{"formula": "a-Si3N4 with 4.3 NH2/nm² and 4.3 NH/nm²", "case": "reaction [C5H7O2]* + Ti(NMe2)4 → NMe2* + [C5H7O2]Ti(NMe2)3 (Ti(NMe2)4 = tetrakis(dimethylamido)titanium) at a full inhibitor layer of acetylacetone (enol) (bound by Hacac + NH2* → C5H7O2* + NH3; 3.4 per nm²), less one molecule per cell,, supercell area 1.16 nm², p_gas = 10 Pa", "xc": "transition-state theory on optB88-vdW//r²SCAN+rVV10", "remark": "not checked against measurements; from a constrained structure, not a true saddle; its edge-sharing tetrahedra may be unusually reactive; one patch of a glass that a learned potential made; the slab has a lower form; with estimated vibrations", "decadic logarithm of the rate coefficient in s⁻¹ for reaction out of the adsorbed state at 250 °C": -23.7}